First-principles data

Task: estimate the optB88-vdW result for substitutional cadmium on the iron site (Cd_Fe) in D019 SnFe3 (1/18 substitution).
Answer: DOS near EF (about ±0.4 eV) 0.740 states/eV per atom, spin polarization near the Fermi level -26.69 %, total magnetization of the cell 40.78 Bohr magnetons and largest local spin magnetic moment μ_spin 2.446 Bohr magnetons

Q: What does HSE06 give for In3AsS3 (space group Cm)?
A: The calculated minimum vertical band gap is 1.248 eV.

Q: What does PBEsol give for a (11-20) slab of CuScSe2 (space group P3m1) (15.5-Å-thick slab)?
A: The E_vac − E_CBM is 3.99 eV.

Q: What does HSE06 give for substitutional tin on the phosphorus site (Sn_P) in Be2PN3 (space group Cmc2_1) (1/6 substitution) (remark: doubtful: the run may have ended in a false, metastable or unconverged electronic or spin state)?
A: The calculated largest energy gap near the Fermi level is 5.529 eV, the total magnetization of the cell is 0.001 Bohr magnetons and the largest local spin magnetic moment μ_spin is 0.002 Bohr magnetons.